Within DFT-HSE06, Ba2BiAmO6 in C2/m, #12 is found to have a calculated electronic band gap of 1.45 eV.
Within DFT-r2SCAN, V4W3Fe in P4/mmm, #123 is found to have a volume of 14.0 Å³ per atom.
Y12ZrIn3 in P4/mmm, #123 was studied in DFT-r2SCAN, where its In 5p PDOS per atom integrated over occupied states equals 2.6 and its band center ε_5p − E_F of occupied In states equals -1.64 eV.
Within r²SCAN+rVV10, K2SrCu2Cl6 in C2/m is found to have a formation enthalpy of -1.80 eV atom⁻¹.
Ca2Cu6P5 in I4/mmm, #139 was studied in DFT-r2SCAN, where its intensity reflection coefficient at 450 nm equals 43 %, its intensity reflection coefficient at 550 nm equals 42 %, its intensity reflection coefficient at 633 nm equals 37 % and its intensity reflection coefficient at 650 nm equals 37 %.
LiYNpS4 in Imma was studied in r²SCAN+rVV10, where its hole effective mass along [010] equals 1.7 m₀, its effective hole mass along the crystallographic c axis equals 6.5 m₀ and its a-axis hole effective mass equals 13 m₀.
Within r²SCAN+rVV10, alpha-PbO is found to have a D_calc of 9.34 g/cc. Measurements on it find a density of 9350 kg/m³, or 9.35 g/cm³ (red, 298 K).
BaZn2Si2 in I4/mmm, #139 was studied in DFT-r2SCAN (remark: metallic, and in good metals electrons carry most of the heat), where its electronic contribution to the thermal conductivity at room temperature (Wiedemann–Franz law) equals 31 W/mK, its ratio of bulk modulus to shear modulus equals 1.35, its longitudinal sound velocity v_L equals 5.05 km/s, its shear-wave speed c_s equals 3.08 km/s, its average speed of sound equals 3.40 km/s, its Debye temperature T_D equals 371 K and its minimum lattice thermal conductivity equals 0.83 W/mK.
Within DFT-r2SCAN, CsLiMo3O10 in Pnma, #62 is found to have a hole effective mass along [010] of 2.7 m₀ and an a-axis hole effective mass of 10 m₀.
Within DFT-r2SCAN, PdIn in P213, #198 is found to have a bulk modulus B_0 of 124 GPa.
Within DFT-r2SCAN, Fe2Co5Ge in Pbam, #55 is found to have an EFG V_zz (Fe) of -2.50 ×10²¹ V/m², an asymmetry parameter of the electric field gradient at Fe of 0.36, an EFG V_zz (Ge) of 2.59 ×10²¹ V/m², an asymmetry parameter of the electric field gradient at Ge of 0.63, a Ge quadrupolar coupling constant C_Q (absolute value) of 12.3 MHz and a highest ν_NQR(Ge) of 1.98 MHz.
Within DFT-r2SCAN, LaCu3Se3 in P-31m, #162 is found to have an electron effective mass of 0.92 m₀.